First-principles data

Formula & Symmetry & System & Functional & Remark & Result & expt. \\
\hline
ordered Ga$_{0.25}$Al$_{0.75}$N & No. 6 & +2.25% biaxial strain in (001), no Poisson relaxation & SevenNet-0 (machine-learned potential) & - & energy relative to the unstrained cell 14.67 meV/atom; mean in-plane stress, positive in tension 9.230 GPa & - \\
RbCoSnF$_{7}$ & No. 63 & - & r2SCAN meta-GGA & - & largest spin moment on one atom 2.760 μB & - \\
PbGe9 & Imm2 & - & GGA-PBE & - & shear modulus (Hill average) 35.93 GPa; Young's modulus (Hill average) 87.85 GPa; Poisson's ratio (Hill average) 0.223; longitudinal speed of sound in a polycrystal 4.261 km/s; transverse speed of sound in a polycrystal 2.546 km/s; elastic Debye temperature 283.9 K & - \\
tungsten disulfide & No. 194 & biaxially strained by +4.5% in the (0001) plane & HSE06 hybrid DFT & - & theoretical band gap 0.89 eV & unstrained WS2 (2H, P63/mmc): band gap 1.35 eV (single crystal, 300 K, indirect, optical absorption) \\
In3GaAl2Sb6 & P-4m2 & +2% biaxial strain in the (001) plane & r2SCAN meta-GGA & without LO-TO splitting & top optical phonon 309 cm-1 & - \\
CdZn$_{3}$S$_{2}$Se$_{2}$ & No. 156 & biaxially strained by -3.6% in the (0001) plane & HSE06@PBE & - & theoretical band gap 1.39 eV & - \\
Pt5Al3 & Pbam & - & GGA-PBE & - & density of states within about 0.4 eV of the Fermi level 0.274 states/eV per atom & - \\
lanthanum yttrium oxide & No. 156 & - & GGA-PBEsol & - & lattice constant a 3.779 Å; lattice constant c 5.912 Å; density 6.263 g/cm³; mean distance to the nearest neighbour 2.308 Å; shortest distance from Y to its first shell of neighbours 2.204 Å; longest distance from Y to its first shell of neighbours 2.227 Å & - \\
cubic perovskite rubidium zinc fluoride & - & biaxially strained by -1% in the (110) plane & r2SCAN meta-GGA & doubtful & hole mass (harmonic mean over directions) 1.119 m_e & - \\
ordered Si$_{0.5}$Sn$_{0.5}$ & No. 221 & - & GGA-PBEsol & - & volume 20.6 Å³/atom & - \\
Zn3FeBr8 & - & sheet & GGA-PBEsol & - & density of states within about 0.2 eV of the Fermi level 0.449 states/eV per atom; spin polarisation near the Fermi level -100 %; largest spin moment on one atom 3.438 μB & - \\
BaPdZnAs$_{2}$ & No. 12 & - & PET-OMAD-S (machine-learned potential) & - & lowest optical phonon at the zone centre (negative if imaginary) 39.27 cm⁻¹ & - \\
GeIn$_{3}$SbSe$_{7}$ & No. 156 & biaxially strained by -2.25% in the (0001) plane & rVV10 & - & energy relative to the unstrained cell 8.364 meV/atom; mean in-plane stress, positive in tension -2.273 GPa & - \\
AgCrSSe & No. 160 & - & GGA-PBEsol & - & lattice constant a 3.582 Å; lattice constant c 20.36 Å; density 5.965 g/cm³; mean distance to the nearest neighbour 2.415 Å; shortest distance from Ag to its first shell of neighbours 2.384 Å; longest distance from Ag to its first shell of neighbours 2.384 Å & - \\
Y$_{2}$ScInN$_{4}$ & No. 10 & biaxially strained by -1.5% in the (010) plane & GGA-PBEsol & doubtful & mean electronic relative permittivity 10.33; long-wavelength refractive index (mean over directions) 3.214 & - \\
ordered In$_{0.75}$Al$_{0.25}$N & No. 6 & biaxially strained by +3% in the (001) plane & r2SCAN meta-GGA & - & longest distance from N to its first shell of neighbours 2.255 Å; strain normal to the (001) plane -2.312 % & - \\